Simulation summary

Crystal	Case	Method	Remark	Effective formation energy at 300 °C relative to the stoichiometric bulk crystal [eV]
the Si adatom on Si-terminated C11b WSi2(101)	ideal cut, lowest-energy termination	RPBE	not checked against measurements; this ideal face wouldn't be stable in equilibrium; may not be converged with the cell's size	-0.44